Computed values

formula; case; method; remark; isotropic ⁶⁹Ga hyperfine coupling a [MHz]; axial ⁶⁹Ga hyperfine coupling b (A∥ = a + 2b) [MHz]
alpha-GaN; Mn_Ga-P_N complex, charge +2, spin 1, about C3v symmetry, nucleus: Ga with 4 N at 1.94 to 1.98 Å, 4.82 Å from the atom with the most spin; HSE; the isotropic part lacks core polarization; 1.39; 0.40